{"compound": "the first intermediate in the aqueous cleavage of the Si-Ge bond of Si(GeH3)2(OH)-GeH3 (a cluster model of SiGe) by water", "system": "3 further explicit waters, in pure water, associative path; at this point: adduct", "method": "ωB97M-V/SMD//B3LYP-D4", "WBI of the Si–Ge bond to the leaving group": 0.67, "IAO charge on the central Si atom [e]": 0.88, "intrinsic atomic orbital (IAO) charge of the departing germanium [e]": -0.06}